Simulation summary

Task: estimate the PET-OMat-S (machine-learned potential) result for monoclinic Ag4AuPd (C2/m).
Answer: B_0 104 GPa

Task: estimate the r2SCAN+SOC result for P substituting for As in YPt5As (P4/mmm) (1 in 4).
Answer: average DOS within approximately ±0.4 eV of the Fermi level 0.255 states/eV per atom

Q: What does LDA give for the (11-20) surface plane of trigonal TiZr3As4 (P3m1) (9.3 Å slab) (remark: doubtful: it includes the strain energy of another functional's geometry)?
A: The specific surface energy is 1.72 J/m2.

Task: estimate the PET-OMat-S (machine-learned potential) result for cubic KCsSiH6 (F-43m).
Answer: B_0 15 GPa

Task: estimate the r2SCAN+rVV10 result for Pd substituting for Pt (4-fold site) in Ca2TiPt3Si4 (C222) (1 in 9).
Answer: average DOS within approximately ±0.4 eV of the Fermi level 0.450 states/eV per atom

Q: What does HSE06 give for the Cl_O defect in fluorite PuO2 (substitution level 1/16)?
A: The total spin moment m_s of the cell is 33 Bohr magnetons and the largest single-site spin moment (m_max) is 3.803 Bohr magnetons.

Q: What does PBEsol give for the (0001) surface of Mg2In7 (P-31m) (21.9 Å film)?
A: The specific surface energy is 0.60 J/m2.

Task: estimate the SevenNet-0 (machine-learned potential) result for the (100) surface plane of tetragonal TiSrN2 (P4/nmm) (9.6 Å slab).
Answer: specific surface energy 0.97 J/m2

Task: estimate the WC result for orthorhombic Ga4InP2N2Sb (Imm2).
Answer: calculated band gap E_g 0.00 eV

Q: What does r2SCAN+rVV10+SOC give for the (110) surface plane of orthorhombic Nb3SiN (Cmcm) (6.3 Å slab)?
A: The average DOS within approximately ±0.2 eV of the Fermi level is 0.590 states/eV per atom.

Task: estimate the r²SCAN result for tetragonal Pd4CoFe (P4/mmm).
Answer: heat of formation -0.11 eV per atom

Q: What does HSE06 give for a vanadium-for-platinum substitution in fluorite-type Al2Pt (Fm-3m) (substitution level 1/8)?
A: The substitution energy E_sub is 4.21 eV.

Task: estimate the r²SCAN result for monoclinic SnHgAg2S2Te2 (C2).
Answer: lattice parameter a 13.76 Å, unit-cell parameter b 6.090 Å and c-axis lattice parameter 6.089 Å

Q: What does r²SCAN give for the Zr_Nb defect (site 1 of 2) in orthorhombic TiNb2Hf4C7 (Imm2) (substitution level 1/4)?
A: The lattice parameter a is 3.231 Å, the unit-cell parameter b is 4.573 Å, the c-axis lattice parameter is 22.60 Å, the average bond length at the dopant site (6 nearest neighbors) is 2.313 Å and the relative change in mean atomic volume is 1.079 %.

Q: What does rev-vdW-DF2 give for TiMo2NbTe8 (Pmm2)?
A: The volume is 25.8 A^3/atom.

Q: What does PET-MAD-S 1.6+D3(BJ) (machine-learned potential) give for monoclinic GaAl3In2N6 (Pm)?
A: The v_L (polycrystal) is 7.630 km/s, the polycrystalline transverse sound velocity is 4.255 km/s and the Debye temperature Θ_D from the average sound velocity is 615.9 K.

Q: What does r2SCAN+D3(BJ) give for the As_Se defect in orthorhombic MoSSe (Pnnm) (substitution level 1/8)?
A: The lattice parameter a is 5.610 Å, the unit-cell parameter b is 12.52 Å, the c-axis lattice parameter is 3.244 Å, the average bond length at the dopant site (3 nearest neighbors) is 2.523 Å and the relative change in mean atomic volume is -1.093 %.

Q: What does HISS give for the (10-10) surface plane of hexagonal Mn2Ge (P63/mmc) (7.1 Å slab)?
A: The average DOS within approximately ±0.2 eV of the Fermi level is 0.247 states/eV per atom, the spin polarisation near the Fermi level is -11.99 % and the largest single-site spin moment (m_max) is 4.278 Bohr magnetons.

Task: estimate the PBEsol result for Co3AgCu3 (Cm).
Answer: net magnetization 0.69 Bohr magnetons per atom

Q: What does BEEF-vdW give for the (100) surface plane of tetragonal InCu2Lu2 (P4/mbm) (10.9 Å slab)?
A: The calculated band gap E_g is 0.00 eV.

Q: What does PBEsol give for tetragonal GaZn2CaSi (I-4m2) (remark: without LO-TO splitting)?
A: The highest-frequency Γ mode without LO–TO splitting is 242 1/cm.

Task: estimate the r²SCAN result for the Cd_Ga defect in rocksalt GaTe (substitution level 1/16).
Answer: average DOS within approximately ±0.4 eV of the Fermi level 0.363 states/eV per atom

Task: estimate the HSE06 result for a neutral Zn-on-Hg antisite in HgZn3STe3 (Amm2) (32-atom cell, from the pure elements).
Answer: defect formation enthalpy ΔH_f -0.83 eV

Task: estimate the r2SCAN+SOC result for the (100) surface plane of tetragonal RbCsBr2F2 (I4mm) (8.3 Å slab).
Answer: IP 4.83 eV

Task: estimate the r²SCAN result for the S_As defect (site 2 of 4) in triclinic In3B2As4Sb (P1) (substitution level 1/16).
Answer: lattice parameter a 3.967 Å, unit-cell parameter b 5.618 Å, c-axis lattice parameter 10.76 Å, average bond length at the dopant site (4 nearest neighbors) 2.597 Å and relative change in mean atomic volume -0.190 %

When GeSe2 (amorphous) is measured, the optical gap is 2.1 eV (298 K).
Task: estimate the B1WC result for tetragonal GeSe2 (I-42d).
Answer: calculated largest eigenvalue gap in the neighborhood of the Fermi level 2.433 eV and calculated energy separation between the highest filled and lowest empty states 2.433 eV

Task: estimate the OFR2 result for the O_i (q = 0) defect in cubic WCoSrBaO6 (F-43m) (40-atom supercell) (remark: not the ground state).
Answer: average DOS within approximately ±0.4 eV of the Fermi level 0.075 states/eV per atom, spin polarisation near the Fermi level -83.05 %, total spin moment m_s of the cell 12 Bohr magnetons and largest single-site spin moment (m_max) 2.620 Bohr magnetons

Task: estimate the TM result for the (11-20) surface plane of rhombohedral SrBaTe2 (R3m) (11.7 Å slab).
Answer: conduction band minimum below the vacuum level 2.37 eV

Q: What does HISS+SOC give for the (110) surface of In2SeS (Pmn21) (7.6 Å film) (remark: doubtful: it includes the strain energy of another functional's geometry)?
A: The specific surface energy is 0.55 J/m2.

Task: estimate the PBEsol result for a neutral Si vacancy (site 6 of 7) in SnGe2Si7 (P1) (30-atom cell, from the pure elements) (remark: doubtful).
Answer: defect formation enthalpy ΔH_f 2.00 eV

Task: estimate the optB88-vdW result for W3ReSe4Te4 (Imm2) (remark: doubtful: it includes the strain energy of another functional's geometry).
Answer: heat of formation -0.21 eV per atom

Q: What does HSE06 give for Ti8C3N2 (C2/m)?
A: The average DOS within approximately ±0.4 eV of the Fermi level is 0.349 states/eV per atom.